Calculations on a neutral N interstitial in HfCo2NiSi5 (space group P3m1) (36-atom cell, from the pure elements) with HSE06 (remark: doubtful: it includes the strain energy of another functional's geometry) yield a formation enthalpy of -1.14 eV.

With r²SCAN+SOC, we obtain for Zr₆GeBi₂ (space group #189) (remark: doubtful: it includes the strain energy of another functional's geometry) a formation energy from the elements of -0.57 eV atom⁻¹.

Calculations on a (100)-oriented intermetallic WRuNi₂ surface (space group #139) (5.4 Å film) with WC yield a work function Φ of 4.38 eV.

With r2SCAN, we obtain for NpB₁₂ (neptunium boride) (space group #225) an electronic density of states near the Fermi level (within about 0.4 eV) of 0.326 states/eV per atom, a near-EF spin polarization of 66.92 % and a largest local spin magnetic moment μ_spin of 3.176 Bohr magnetons.

Calculations on V(Ga)[0] (7-fold site) in intermetallic BaCoGa₄ (space group #51) (24-atom cell, from the pure elements) with PBEsol yield a formation enthalpy of 1.47 eV.

With PBEsol, we obtain for a neutral Si vacancy (next to 3 Ge and 1 Si) in SiGe (space group Amm2) (under +1.5% of biaxial strain in the (10-10) plane, 32-atom cell, Ge-rich) (remark: doubtful) a formation enthalpy of 2.64 eV.

Calculations on a (110)-oriented intermetallic Mg₃Sc₄Rh surface (space group #123) (11.5 Å film) with r2SCAN (remark: doubtful) yield a largest local spin magnetic moment μ_spin of 0.439 Bohr magnetons.

With r2SCAN, we obtain for Re(Si) (site 2 of 2) in Pd₂Si (palladium silicide) (space group #157) (1 in 9) an a of 6.655 Å, a c lattice constant of 3.353 Å, an avg. dopant–NN distance (9 neighbors) of 2.657 Å and a relative variation of the volume per atom of 1.226 %.

Calculations on the (001) surface of TlCl (space group Fm-3m) (12.7 Å film) with sX-LDA (remark: doubtful: it includes the strain energy of another functional's geometry) yield a surface energy γ of 0.11 J m-2.

With r2SCAN, we obtain for a (001) film of Ti2Nb (about 13 Å thick, with Zr for the outermost Ti) a work function Φ of 3.25 eV.

With r2SCAN, we obtain for Sn₂GeSe₆ (space group #12) a computed energy gap of 0.53 eV.

Calculations on Ga(Zn)[0] in BaZn₂GaP (barium zinc gallium phosphide) (space group #107) (25-atom cell) with r2SCAN yield an electronic density of states near the Fermi level (within about 0.4 eV) of 0.178 states/eV per atom.

With SCAN, we obtain for Mg₂Zr₃O₈ (magnesium zirconium oxide) (space group #12) a computed max. energy gap near EF of 4.343 eV and a computed gap between the highest occupied and lowest unoccupied levels of 4.343 eV.

Calculations on a neutral Ca interstitial in Ca8BiSb5 (space group I-4) (28-atom cell, from the pure elements) with r2SCAN yield a formation enthalpy of 0.22 eV.

Calculations on In(Al) (site 1 of 2) in Ga₃AlN₃As (space group #8) (1 in 4) with BEEF-vdW (remark: doubtful: it includes the strain energy of another functional's geometry) yield a substitution energy E_sub of 2.33 eV.

Calculations on Au(Ni) (next to 12 Ni) in intermetallic Fe₂Ni₅ (space group #166) (5% Au) with r2SCAN yield an electronic density of states near the Fermi level (within about 0.4 eV) of 0.974 states/eV per atom, a near-EF spin polarization of -70.83 %, a total spin moment ms of the cell of 36.29 Bohr magnetons and a largest local spin magnetic moment μ_spin of 2.928 Bohr magnetons.